Within r2SCAN meta-GGA, a palladium-on-silicon antisite (Pd_{Si}) in orthorhombic PdSi (Pnma) is found to have a relaxation volume in a 96-site supercell of 2.2 Å³ and a Bader charge of the Pd antisite atom of -0.41 e. Oxygen at an interstitial site (Oᵢ) in cubic TaC (in the lowest-energy configuration along its migration path) was studied in DFT (PBEsol) (remark: not checked against measurements), where its trace of the relaxation volume tensor equals 10.6 Å³. Within DD-r²SCAN, substitutional scandium on the boron site (Sc_{B}) in cubic BN (F4̄3m) (lowest-energy configuration for each charge state) (remark: not checked against measurements) is found to have a relaxation volume in charge state 0 of 13.5 Å³, a strain derivative of the formation energy in charge state 0 under tensile biaxial strain in the (001) plane of -543 meV/% and a strain derivative of the defect formation energy under uniaxial tension along [110], charge state 0 of -274 meV/%. Within HSE06 hybrid DFT, potassium at an interstitial site (Kᵢ) in 4H-SiC (P6₃mc) (in the lowest-energy configuration along its migration path) (remark: depends on the cell's size; not checked against measurements) is found to have a relaxation volume in charge state +1 with the Fermi level at the valence band maximum of 19.6 Å³ and a relaxation volume (charge state +1, electron reservoir at the CBM) of 19.9 Å³. A sulfur vacancy neighboring a sulfur vacancy (V_{S}–V_{S}) in zinc-blende ZnS (lowest-energy configuration for each charge state) was studied in HSE06 hybrid DFT (remark: not checked against measurements), where its relaxation volume in charge state +2 with the Fermi level at the valence band maximum equals 6.0 Å³, its relaxation volume (charge state +2, electron reservoir at the CBM) equals 26.2 Å³, its lowest (most negative or least positive) strain derivative of the formation energy among defect orientations, (001) biaxial tension, charge state +2, Fermi level at the valence band maximum equals -59 meV/%, its maximum dE_f/dε over defect orientations for biaxial tensile strain in the (001) plane, q = +2, EF at the VBM equals 4 meV/%, its rate of change of the formation energy with uniaxial-stress tensile strain along [110], q = +2, Fermi energy at the valence band edge, lowest value over orientations equals -31 meV/% and its max. dE_f/dε over orientations (uniaxial stress ∥ [110], tensile ε > 0, q = +2, EF = E_VBM) equals 35 meV/%. Interstitial B in zinc-blende GaAs (F-43m) (in the lowest form on its migration path) was studied in DFT (PBEsol) (remark: a rival form or path lies close; the same calculation in r2SCAN missed its lab check), where its relaxation volume in charge state -1 with the Fermi level at the valence band maximum equals 10.2 Å³ and its relaxation volume (charge state -1, electron reservoir at the CBM) equals -6.9 Å³. Within DD-r²SCAN, interstitial C next to interstitial N in diamond cubic Si (Fd-3m) (in its lowest form at each charge) is found to have a relaxation volume in charge state -1 with the Fermi level at the valence band maximum of 15.4 Å³, a relaxation volume (charge state -1, electron reservoir at the CBM) of 18.1 Å³, a lowest (most negative or least positive) strain derivative of the formation energy among defect orientations, (001) biaxial tension, charge state -1, Fermi level at the valence band maximum of -227 meV/%, a maximum dE_f/dε over defect orientations for biaxial tensile strain in the (001) plane, q = -1, EF at the VBM of 93 meV/%, a rate of change of the formation energy with uniaxial-stress tensile strain along [110], q = -1, Fermi energy at the valence band edge, lowest value over orientations of -178 meV/% and a max. dE_f/dε over orientations (uniaxial stress ∥ [110], tensile ε > 0, q = -1, EF = E_VBM) of 55 meV/%. Within HSE06 hybrid DFT, substitutional boron on the gallium site neighboring substitutional fluorine on the nitrogen site (B_{Ga}–F_{N}) in GaN (lowest-energy configuration for each charge state) (remark: not checked against measurements) is found to have a relaxation volume in charge state +2 with the Fermi level at the valence band maximum of -3.9 Å³, a relaxation volume (charge state +2, electron reservoir at the CBM) of 8.3 Å³, a formation energy shift per percent of tensile biaxial (001) strain, q = +2, at EF = EV of -28 meV/%, a rate of change of the formation energy with uniaxial-stress tensile strain along [100], q = +2, Fermi energy at the valence band edge, lowest value over orientations of -47 meV/% and a max. dE_f/dε over orientations (uniaxial stress ∥ [100], tensile ε > 0, q = +2, EF = E_VBM) of 66 meV/%.